{"formula": "Sr6AgPt", "sg": "R-3", "xc": "r2SCAN", "a-axis length [Å]": 7.585, "c-axis lattice parameter [Å]": 21.80, "mass density [g/cm³]": 3.801, "mean NN distance [Å]": 3.024}
{"formula": "SnPt2S2Se4", "sg": "P3m1, No. 156", "case": "-2.4% uniaxial strain along [1-100]", "xc": "r²SCAN+D3(BJ)", "a-axis length [Å]": 3.640, "c-axis lattice parameter [Å]": 16.79, "mass density [g/cm³]": 7.546, "mean NN distance [Å]": 2.505, "shortest bond length from Sn to its first coordination sphere [Å]": 2.561, "longest center-to-vertex distance in the Sn coordination polyhedron [Å]": 2.673}